Task: estimate the r²SCAN result for ZrPb3O8 in C222.
Answer: mean interatomic distance between zirconium and its 6 nearest neighbouring atoms 2.105 Å